compound & space group & system & functional & remark & result \\
\hline
NH2/NH-terminated β-Si3N4(0001) (6.0 NH2 nm⁻², 6.0 NH nm⁻²) & - & band of the rock of NH2 bonded to Si (the higher in wavenumber of 2 such; one mode per cell) at the reacting site after the step N-H* + SiMe3(NMe2) → N-SiMe2(NMe2)* + CH4, simulation cell of 1.5 nm² & DFT (PBEsol) & such values missed their lab check in r2SCAN+rVV10; the product may have lower forms & harmonic wavenumber 877 cm-1 \\
the gas-phase ion-pair formation e⁻ + AlMe(vinyl) → AlMe⁺ + C2H3⁻ + e⁻ & - & - & r2SCAN-D4//ωB97X-D3(BJ) & not checked against measurements & thermochemical threshold energy at 0 K 9.44 eV \\
Si(100)-(2×1), with one NH2 and one H on each dimer, and every NH2 on the same side of the row & - & band of the antisymmetric C-H stretch of CH3 bonded to Si (6 modes per cell) at the reacting site after the step N-H* + SiMe3(NMe2) → N-SiMe3* + HNMe2, 1.2 nm² cell & rev-vdW-DF2 & the product may have lower forms & mean length of the stretching bonds 1.103 Å \\
second transition state in the aqueous cleavage of the Si-O bond of Si(C3H7)(OH)2-OSiH3 (a cluster model of a low-k film or a silane's monolayer) by OH⁻ & - & 3 further explicit waters, etchant at 1 mol/L, associative path; at this point: Si-O breaks & ωB97M-V/SMD//B3LYP-D4 & - & Si-O Wiberg bond order (bond to the leaving group) 0.24; intrinsic atomic orbital charge on the central Si 1.77 e; intrinsic atomic orbital charge on the leaving O -1.06 e \\
reaction Rh(EtCp)* + O* → Rh* + cyclo[C(CH2CH3)(O)CHCHCHCH]* on Rh(211) & - & - & RPBE//rev-vdW-DF2 & the saddle is only one stage's, and another may be higher; DFT didn't follow the whole path & activation barrier from the separately adsorbed reactants 2.20 eV \\
splitting of chemisorbed SiCl2I into adsorbed SiCl2 and an iodine adatom on Si-terminated TaSi2(10-12) & - & - & rev-vdW-DF2 & this method missed its lab check & activation barrier from the adsorbed reactant 0.09 eV \\
a-Al2O3 functionalized with OH at 7.2 groups/nm² & - & surface Al atom (bonded to 4 O, and to Si of the adsorbate; 1.6 Å below the adsorbate-free surface's top heavy atom) beside reacted SiCl2 (turned into Cl2HOSi (with OH from the slab, on Al)), coverage 0.90 × 10¹⁴ cm⁻² & PBEsol ΔSCF on r2SCAN+rVV10 geometries & its lab check passed, but had no case like this; one small patch, and a learned potential made the glass; the surface is metastable, as it has a lower form; its calibration, in a metal, may not carry over; other products may be lower & core-level Al 2p3/2 binding energy (from the vacuum level of the adsorbate-free surface, calibrated to one measured line) 78.75 eV \\
PtAl & P213 & free-standing 1.5 nm diameter [110] nanowire, 84 atoms per repeat, as Al42Pt42, 300 K, current along the wire & RPBE on rescaled r2SCAN geometries & not checked against measurements; functionals differ widely on its moments; the k-mesh may miscount a channel & ballistic conductance (Fermi level shifted by -0.2 eV) 4.34 G₀; ballistic conductance (Fermi level shifted by -0.1 eV) 3.91 G₀; ballistic conductance (Fermi level shifted by +0.1 eV) 4.22 G₀; ballistic conductance (Fermi level shifted by +0.2 eV) 3.29 G₀ \\
O vacancy near the interface of monoclinic HfO2(001) on amorphous SiO2 & - & 0.5 Å into the monoclinic HfO2 from interface 2, at a site bonded to 2 Hf + 1 Si & TASK & one site in one model; the same calculation in HSE06 missed its lab check & transition level above valence band of monoclinic HfO2 (0/-1) 4.84 eV; transition level above valence band of monoclinic HfO2 (-1/-2) 5.47 eV \\
unsupported 8-cation-layer (011) slab cleaved from ferroelectric o-ZrO2 (Pca21) & - & polar c axis, coverage of 1 HF per 38 Å² on each face & r2SCAN+rVV10 & not checked against measurements & energy of the crystal that it was cut from relative to the bulk monoclinic (P21/c) phase 34.8 meV per cation \\
N on O's site with added H near the interface of amorphous Al2O3 on amorphous InGaZn4O7 & - & 6.4 Å into the amorphous InGaZn4O7 from interface 1 & HISS & one site in one model; shallow levels aren't counted; includes a wider rearrangement of the stack; its depth differs with its charge & stable charge with the Fermi level at the VBM of amorphous InGaZn4O7 4 e; stable charge with the Fermi level at the CBM of amorphous InGaZn4O7 0.00 e \\
columbium & #229 & glide by [001] on the (100) slip plane & DFT (r2SCAN) & not checked against measurements & unstable stacking fault energy (relaxed only along the normal) 2041 mJ/m²; fraction of the slip at the energy's maximum (relaxed only along the normal) 0.5; greatest restoring stress (relaxed only along the normal) 20.91 GPa \\
ligand redistribution IrCl(CO)3(g) + Zn(C2H5)2(g) → Ir(C2H5)(CO)3(g) + Zn(C2H5)Cl(g) & - & - & PW6B95-D3(BJ)//ωB97X-D3(BJ) & not checked against measurements & reaction enthalpy at 298 K -47.3 kJ/mol \\
amorphous InGaZnO4 (cooled at 270 K/ps) & - & O vacancy (charge +1) & LAK on r2SCAN geometries & not checked against measurements; a learned potential made the glass; such forms are almost never the stable ones; some sites may ionize in a larger cell; some sites aren't minima in HSE06; some sites ionize in HSE06 & standard deviation of the whole ESR pattern from In, Ga and H hyperfine splittings (mean over 26 sites) 190.3 mT; standard deviation of the whole ESR pattern from In, Ga and H hyperfine splittings (lowest of 26 sites) 7.8 mT; standard deviation of the whole ESR pattern from In, Ga and H hyperfine splittings (highest of 26 sites) 539.7 mT; scatter (1σ) of the standard deviation of the whole ESR pattern from In, Ga and H hyperfine splittings (over 26 sites) 153.0 mT \\
the gas-phase reaction Al(CH3CH(CH3)O)(CH3)2 + Si(NH2)4 → Al(CH3)2(NH2) + Si(NH2)3(OCH(CH3)2) & - & second reactant: a molecular model of an amino group; surface modeled: silicon nitride & ωB97X-D3(BJ) & - & Al-N distance (new bond in the first product) 1.78 Å; Al-N Mayer bond order (new bond in the first product) 1.20; Hirshfeld charge on the Al in the first product 0.58 e; Si-O distance (new bond in the second product) 1.65 Å; Si-O Mayer bond order (new bond in the second product) 1.15; Hirshfeld charge on the Si in the second product 0.48 e \\
two-atom system of uncharged Mo and Hg in free space & - & best candidate found for the electronic ground state & scalar-relativistic r2SCAN & - & energy of the next electron configuration found above the lowest (0.4 Å apart) 0.41 eV; energy of the next electron configuration found above the lowest (0.45 Å apart) 0.70 eV; energy of the next electron configuration found above the lowest (0.5 Å apart) 0.24 eV; energy of the next electron configuration found above the lowest (0.6 Å apart) 0.34 eV; energy of the next electron configuration found above the lowest (0.7 Å apart) 0.01 eV; energy of the next electron configuration found above the lowest (0.8 Å apart) 0.02 eV \\
amorphous Si2N2O with 1.7 NH2, 3.4 OH and 3.4 NH per nm² & - & etch step (*NH)2(*O)SiF + HF(g) + NH3(g) → (*NH)(*O)SiF2 + *NH2 + NH3(g) (HF breaking the Si-N back bond, with NH3 as the proton's relay), at the Si that starts bonded to F at 1.59, O at 1.64, N at 1.69 and N at 1.71 Å, whose 1.71 Å bond breaks, 1.18 nm² cell & transition-state theory on r2SCAN+rVV10 & this method missed its lab check on barriers; its edge-sharing tetrahedra may be unusually reactive; one patch of a glass that a learned potential made; one site of one small amorphous model; the surface is metastable, as it has a lower form & log10 of the rate constant of crossing the barrier in s⁻¹ (from the adsorbed state, 25 °C) 5.5; log10 of the rate constant of crossing the barrier in s⁻¹ (from the adsorbed state, 250 °C) 8.0; log10 of the rate constant of crossing the barrier in s⁻¹ (from the adsorbed state, 600 °C) 9.3 \\
3C-SiC (F-43m) with Sb on 1.56% of the Si sites (7.6×10²⁰ cm⁻³) & - & periodic array of neutral dopants, at the undoped r2SCAN lattice, site symmetry -43m & DFT (r2SCAN) & not checked against measurements & mean nearest-neighbor distance of Sb 2.060 Å; displacement of Sb from the lattice site 0.00 Å; mean nearest-neighbor distance of the replaced atom in the undoped host 1.887 Å \\
amorphous In-Ga-Zn oxide (In:Ga:Zn = 1:3:6) & - & Zn atom (with a share of the trapped electrons; neighbours O at 1.90, 2.06 and 2.10 Å; nearest metal In at 2.58 Å; 5.87 Å from the defect) at an O vacancy holding one H (charge -1; as H on metal; the missing O was bonded to 1 In, 1 Ga and 1 Zn; nearest metals Ga at 2.1 Å, Zn at 2.3 Å, Zn at 3.1 Å, In at 3.4 Å and Zn at 3.5 Å) & r2SCAN ΔSCF & not checked against measurements; a learned potential made the glass; it may ionize in a larger cell; metals trap two of the electrons, and in HSE06 such forms are almost never as stable as charge +1; without the cell's charged background, about 0.2 eV higher per unit of positive charge & core-level Zn 2p binding-energy shift (relative to its element's mean in the defect-free film) -0.14 eV \\
bare Mo(110) surface & - & N atom (bonded to 2 H and C, and to Mo of the surface) of intact adsorbed aniline, coverage 0.89 × 10¹⁴ cm⁻² & r2SCAN ΔSCF on r2SCAN+rVV10 geometries & not checked against measurements & core-level N 1s binding-energy shift (relative to N bonded to 2 H and C in gaseous aniline, after adding the adsorbate-free surface's work function) -0.12 eV; initial-state part of the N 1s shift (relative to N bonded to 2 H and C in gaseous aniline, after adding the adsorbate-free surface's work function) 2.58 eV; final-state (screening) part of the N 1s shift (relative to N bonded to 2 H and C in gaseous aniline, after adding the adsorbate-free surface's work function) -2.70 eV \\
reaction CF3SO3H(g) + e⁻ → CF3SO3(g) + H⁻(g) & - & parent molecule: trifluoromethanesulfonic acid & r2SCAN-D4//ωB97X-D3(BJ) & not checked against measurements & thermochemical threshold energy at 0 K 3.59 eV \\
amorphous SiO2 with 1.4 free OH groups per square nanometre & - & ligand transfer O* + Hhfac → O-H* + hfac*, which hands hfac to a top Si atom (originally bonded to 4 O), cell area 1.45 nm² & RPBE//r2SCAN+rVV10 & not checked against measurements; a higher saddle may lie on the way; one patch of a glass that a learned potential made; the barrier may be largely the molecule's release from another site; the site is in a strained three-membered ring; the surface is metastable, as it has a lower form & activation barrier (from the adsorbed state) 1.01 eV; transition-state energy (relative to the separated reactants) 1.12 eV; overall barrier (largest rise from any state to a later one) 1.12 eV \\
bulk GaAs (F-43m) in which 3.12% of the gallium sites are occupied by silicon (impurity density 6.9×10²⁰ cm⁻³) & - & periodic arrangement of neutral dopant atoms, cell size and shape as in the undoped r2SCAN bulk & DFT (r2SCAN) & not checked against measurements & change from spin-orbit coupling in the Fermi level's depth in the band (undoped host with as many electrons in rigid bands) -0.001 eV \\
SiF2I on the Si-terminated (111) surface of C54-phase TiSi2 & - & - & rev-vdW-DF2 & - & net Bader charge on the adsorbate -0.45 e; work function change on adsorption (one adsorbate per 1.36 nm²) 0.48 eV; highest harmonic wavenumber of the adsorbate 818 cm-1 \\
the reaction Ru(dmbd)(CO)3* → Ru(CO)3* + dmbd* on Ru(0001) precovered with 10.1 H per nm² & - & 1.59 nm² cell, dmbd: 2,3-dimethylbutadiene & r2SCAN+rVV10//rev-vdW-DF2 & the same calculation in rev-vdW-DF2 missed its lab check on clean surfaces' barriers; the search may have missed a lower arrangement of the layer; a lower path may have been missed; only an estimate, as no saddle converged & activation barrier from the adsorbed reactant 1.03 eV; energy of the transition state relative to the gas-phase reactant -2.62 eV \\
two-atom system of uncharged Sc and I in free space & - & head-on approach along the lowest potential curve found, at the stated c.m. energy & scalar-relativistic r2SCAN & not checked against measurements & distance of closest approach (at 1000 eV) 0.610 Å; distance of closest approach (at 3000 eV) 0.4223 Å \\
(111) γ-surface point halfway along 1/6[11-2] in a random fcc Cu0.917Ag0.083 alloy & - & no solute enrichment or depletion & DFT (r2SCAN) & not checked against measurements & generalized stacking fault energy 160 mJ/m² \\
amorphous In-Ga oxide (In:Ga = 1:5) & - & Ga atom (bonded to 5 O; 3.41 Å from the defect) at an O vacancy holding one H (charge -1; as H on metal; the missing O was bonded to 3 Ga; nearest metals Ga at 1.6 Å, In at 1.8 Å, Ga at 2.1 Å, Ga at 3.1 Å and Ga at 3.4 Å) & HSE06 on r2SCAN geometries & such values missed their lab check; a learned potential made the glass; metals trap two of the electrons, and in HSE06 such forms are almost never as stable as charge +1 & quadrupole coupling C_Q of ⁷¹Ga 12.8 MHz \\
TiO2:Ga (rutile, 2 Ga_Ti + 1 V_O in 8 f.u.) & - & single-domain (101) thin film coherent with SnO2, at 0 K and constant strain, energetically preferred among sampled configurations, P1 structure, axes of the rutile parent cell & DFT (PBEsol) & the same calculation in r2SCAN+rVV10 missed its lab check; for one orientation of the dopants; the cell is polar, so this may be a frozen ferroelectric's response; r2SCAN+rVV10 missed a lab check of how strain shifts anatase's soft mode; undoped rutile TiO2 comes out much too soft & polarization induced by 1 MV/cm (normal to the film, in the softer sense) 5.08 μC/cm²; energy density stored at 1 MV/cm (normal to the film, in the softer sense) 2.61 J/cm³ \\
bixbyite In2O3(111) ALD starting surface with 3.4 bridging hydroxyls (OH) per nm² & - & reaction O-H* + SnMe4 → O-SnMe3* + CH4 (first ligand exchange), surface supercell of 1.78 nm² & r2SCAN+rVV10 & not checked against measurements & adsorption energy before reaction (negative if bound) -0.74 eV; reaction energy (from the separated reactants to the separated products) -0.78 eV; reaction energy (from the separated reactants to the separated products, at the best site found) -1.25 eV; reaction energy (from the separated reactants to the adsorbed products, before desorption) -1.04 eV; desorption energy of the gaseous product 0.26 eV \\
splitting of chemisorbed CH2 into adsorbed CH and a hydrogen adatom on Al-terminated Al3Ti(110) & - & - & harmonic transition-state theory on optB88-vdW//rev-vdW-DF2 & the same calculation in rev-vdW-DF2 missed its lab check on barriers & log10 of the forward rate constant in s⁻¹ (200 °C) 7.2; log10 of the forward rate constant in s⁻¹ (300 °C) 8.2; log10 of the forward rate constant in s⁻¹ (400 °C) 8.9; log10 of the backward rate constant in s⁻¹ (300 °C, per site at unit coverages) 10.1 \\
P42/nmc ZrO2 with 6.25 cation% Ge layered plane by plane into adjacent cation planes normal to the polar phase's b-axis & - & σ = 0, Zr30Ge2O64 supercell & DFT (PBEsol) & the same calculation in r2SCAN+rVV10 missed its lab check & energy relative to the polar Pca21 phase -39.7 meV per formula unit \\